| formula | theory | remark | highest phonon wavenumber at q = 0 (without LO–TO splitting) [cm⁻¹] |
|---|---|---|---|
| CsCl-type TiAu | SevenNet-l3i5 (machine-learned potential) | without LO-TO splitting | 123 |